[r²SCAN] φ-AgIn2 (I4/mcm), molybdenum-for-indium substitution, 1 in 16 (remark: doubtful): average DOS within approximately ±0.4 eV of the Fermi level = 0.403 states/eV per atom, total spin magnetic moment of the cell = 2.621 Bohr magnetons, maximum atom-resolved spin moment = 2.537 Bohr magnetons
[GGA-PBEsol] Cd2Zn4S2Te3Se (Cm): formation energy per atom = -0.53 eV per atom
[r²SCAN] Ag2GeSbS4 (Pmn21), As substituting for S (site 2 of 3), 1 in 16 (remark: doubtful: the cells may differ in a second way, such as a distortion that only some of them made, so their differences needn't come from the stated change): average DOS within approximately ±0.4 eV of the Fermi level = 0.140 states/eV per atom
[HSE06] W-Cr compound W8Cr (I4/mmm), (110)-oriented surface, 13.2 Å film: work function φ = 5.03 eV
[LDA] stannite copper cadmium germanium selenide (I-42m), gallium-for-germanium substitution, 1 in 4: theoretical E_gap (HOMO-LUMO) = 0.000 eV
[r2SCAN+rVV10] CoSbS3 (C2/m), two-dimensional (2D) nanosheet, 2 layers: IP = 5.21 eV
[GGA-PBEsol] Ti-Co-Al compound Ti3Co2Al (P4/mmm), (110)-oriented surface, 6.0 Å film: ⟨dNN⟩ = 2.479 Å, separation of the film's two opposite outermost atomic planes = 4.430 Å, minimum distance between any two atoms = 2.352 Å
[r²SCAN] scandium tin silicide (Sc3Sn3Si2) (P-62m): formation energy per atom = -0.47 eV per atom
[r²SCAN] Y6As2PS3 (P-1), bromine-for-sulfur substitution (site 2 of 2), 1 in 9: unit-cell parameter a = 4.018 Å, length of lattice vector b = 8.022 Å, lattice constant c = 8.974 Å, mean distance between the dopant and its 6 nearest neighbours = 2.993 Å, per-atom volume change ΔV/V0 = 0.997 %
[mBEEF] Ag3GaAl2 (Pmmn), neutral H interstitial, 24-atom cell: average DOS within approximately ±0.4 eV of the Fermi level = 0.219 states/eV per atom
[r2SCAN+D3(BJ)] 4H-AgI (P63mc), sheet, 3 layers: effective mass of electrons = 0.32 mₑ
[PET-OMat-S (machine-learned potential)] SrZnSb2 (I4/mmm): softest optical mode frequency at q = 0 (negative if unstable) = -85.16 cm⁻¹
[GGA-PBEsol] BaYTe2H (P4/mmm): V/N = 30.0 Å3/atom
[PBEsol+D3(BJ)] LiNaPb2Br5Cl (P1): theoretical band gap = 3.10 eV
[HSE06+D3] SrH2S2 (P-3m1), two-dimensional (2D) nanosheet, 4 layers: theoretical band gap = 4.81 eV
[r²SCAN] ZrTi2Te4 (C2/m): theoretical band gap = 0.00 eV
[vdW-DF-C09] Ir-Ni-Cu-Al compound IrNiCuAl, (110) slab, about 8 Å thick: work function φ = 4.84 eV
[HSE06] AgBSe2, two-dimensional (2D) nanosheet: EA = 3.90 eV
[GGA-PBEsol] barium ruthenium platinum oxide (BaRuPtO6) (P312): average DOS within approximately ±0.2 eV of the Fermi level = 0.441 states/eV per atom, spin polarisation in the vicinity of the Fermi level = 78.83 %, Voigt–Reuss–Hill shear modulus = 32.81 GPa, VRH Young's modulus = 88.34 GPa, second-order elastic constant C11 = 188.3 GPa, second-order elastic constant C12 = 115.4 GPa
[r²SCAN] barium calcium rhodium germanide (BaCaRh2Ge2) (P4mm), arsenic-for-germanium substitution (site 2 of 2), 1 in 8: unit-cell parameter a = 4.142 Å, lattice constant c = 8.626 Å, mean distance between the dopant and its 4 nearest neighbours = 2.459 Å, per-atom volume change ΔV/V0 = 0.357 %
[r²SCAN] Ti-Ta-Mo compound Ti2TaMo6 (C2/m): unit-cell parameter a = 7.812 Å, length of lattice vector b = 13.28 Å, lattice constant c = 2.768 Å, mass density = 9.861 g/cm3, ⟨dNN⟩ = 2.694 Å, lattice angle β of the conventional cell = 91.21 deg
[r²SCAN] Ag-Zn-Ga compound Ag8Zn2Ga, (001) slab, about 12 Å thick (on the ordered crystal's own axes), with Au for the outermost Ag: average DOS within approximately ±0.2 eV of the Fermi level = 0.333 states/eV per atom
[GGA-PBEsol] Sn3Sb2As (I4/mmm): formation energy per atom = -0.03 eV per atom
[r²SCAN] Ti9Ge2Te16 (C2/m), middle pair (remark: doubtful: it includes the strain energy of another functional's geometry): defect pairing energy (negative when pairing is favourable) = 0.083 eV
[r²SCAN] double perovskite Sr2AlTaO6 (Fm-3m), Bi substituting for Sr, 1 in 8: unit-cell parameter a = 7.798 Å, mean distance between the dopant and its 12 nearest neighbours = 2.791 Å, per-atom volume change ΔV/V0 = 0.434 %
[GGA-PBEsol] alpha-ThSi2-type lanthanum digermanide, arsenic-for-germanium substitution, 1 in 20: ΔE_sub = -0.20 eV
[r²SCAN] Rh-Pd compound RhPd5 (Cmmm), (100)-oriented surface, 7.7 Å film: work function φ = 5.10 eV
[HSE06] yttrium scandium indium nitride (Y3Sc2InN6) (Pmm2): mh* (harmonic average over directions) = 0.421 mₑ
[vdW-DF-C09] Au-Cu-Zn compound AuCu2Zn (Pmm2), (110)-oriented surface, 10.8 Å film: work function φ = 4.75 eV
[LDA] Zn5S2SeTe2 (Cm): effective mass of electrons = 0.10 mₑ
[GGA-PBEsol] Au-Ni-Bi compound AuNiBi (F-43m), zinc-for-nickel substitution, 1 in 8: ΔE_sub = 0.05 eV
[r2SCAN+rVV10] aluminium sulphide (C2/m), neutral aluminum monovacancy (6-fold site), 60-atom cell, Al-rich: ΔEf = 6.43 eV